{"formula": "C15H10F2N2O5", "sg": "Pc, no. 7", "xc": "r2SCAN+SOC", "spin-orbit-induced spin splitting in the valence band [meV]": 0.00, "magnitude of the conduction-band spin splitting [meV]": 0.00}